Simulation summary

[DFT (PBEsol)] intermetallic Ca2PtCuAl4 (Amm2), in the unit cell of Ba2PtCuAl4: computed band gap E_g = 0.0 eV
[PBEsol+DMFT] zirconium niobium palladium antimonide (ZrNbPd12Sb2) (I4/mmm): computed band gap E_g = 0.0 eV
[HSE06 hybrid DFT] yttrium zirconium sulfide (Y2Zr2S7) (Fd-3m): computed band gap E_g = 1.7 eV
[r2SCAN meta-GGA] Ba2SeH2 (I4/mmm), uniaxial [100] strain of +1.6%, laterally clamped: computed band gap E_g = 2.4 eV
[HSEsol] intermetallic Y3AgCd2 (P-3m1): computed band gap E_g = 0.0 eV
[DFT-LDA] CsB3S5 (P1): computed band gap E_g = 2.3 eV
[TASK] LiNbO3-type zinc metagermanate, at 4.5 GPa: computed band gap E_g = 3.4 eV
[HSEsol] intermetallic HfRh (Pmma): computed band gap E_g = 0.0 eV [measured: HfRh (phase not stated): band gap = 0 eV (a metal, no gap)]
[BEEF-vdW] cuprite dicopper oxide, strained +4.5% in shear between [110] and [001]: computed band gap E_g = 0.5 eV [measured: unstrained Cu2O (cuprite, Pn-3m): band gap = 2.17 eV]
[HSE06+D3] C4H16B5NO11 (P1), -0.75% (001) biaxial strain: computed band gap E_g = 7.2 eV
[OFR2] titanium ruthenium silicide (TiRu6Si5) (Cmmm), uniaxially strained by +1% along [010]: computed band gap E_g = 0.0 eV
[DFT (PBEsol)] Ni2SnBi (P3m1): computed band gap E_g = 0.0 eV
[HSE06 hybrid DFT] FeCu3Ni3 (I4mm) (remark: doubtful: it relaxed to a cell whose proportions differ from the given one's by over 8%): computed band gap E_g = 0.0 eV
[rev-vdW-DF2] palladium indium fluoride (PdInF6) (C2/m): computed band gap E_g = 0.0 eV
[HSE06 hybrid DFT] La2OSeF2 (R-3m), at 8 GPa: computed band gap E_g = 4.0 eV
[HSE06+D3(BJ)] HfSSe (C2/m), at 3 GPa: computed band gap E_g = 1.0 eV
[HSE12s] tin(II) selenide (P63/mmc), in the unit cell of SnS: computed band gap E_g = 0.0 eV [measured: unstrained SnSe (orthorhombic, Pnma): band gap = 0.9 eV]
[DFT (PBEsol)] intermetallic SrMgAl4 (P6/mmm): computed band gap E_g = 0.0 eV
[DFT-LDA] C4H6O2S2 (P-1): computed band gap E_g = 2.3 eV
[HSE06 hybrid DFT] NiZnC4N4 (P42/mcm), at 3 GPa: computed band gap E_g = 5.3 eV
[DFT (PBEsol)] Ge7C (P-43m), +1.6% (111) biaxial strain, out-of-plane dimension fixed: computed band gap E_g = 0.0 eV
[r2SCAN meta-GGA] Fe3Ni5 (R-3m), -1.6% biaxial strain in the (0001) plane: computed band gap E_g = 0.0 eV
[HSE06 hybrid DFT] SnTa2TiO8 (P2/m), at 7.5 GPa: computed band gap E_g = 0.0 eV
[HSE06 hybrid DFT] AuAg2Se2 (C2/m): computed band gap E_g = 0.0 eV
[MS1] ordered PbGe0.4Sn0.6 (Imm2): computed band gap E_g = 0.0 eV
[HSE06 hybrid DFT] SnPtO4 (Cmmm), -0.75% biaxial strain in the (100) plane: computed band gap E_g = 1.5 eV
[r²SCAN+D3(BJ)] Sn2H6Cl5SeTa (Cmc21): computed band gap E_g = 2.6 eV
[DFT (PBEsol)] CaTiAs2O8 (C2/m), in the unit cell of CaTiP2O8: computed band gap E_g = 2.0 eV
[PBEsol+DMFT] samarium iron carbide (SmFe2C2) (I4/mmm), +1.5% (100) biaxial strain (remark: 4f levels left out): computed band gap E_g = 0.0 eV
[DFT (PBEsol)] intermetallic Sc3PtAu2 (P4/mmm): computed band gap E_g = 0.0 eV
[GW (G₀W₀@r²SCAN)] C2H6Br2SSe (P21/c), at 1.5 GPa: computed band gap E_g = 4.1 eV
[r2SCAN meta-GGA] dinickel nitride (P42/mnm): computed band gap E_g = 0.0 eV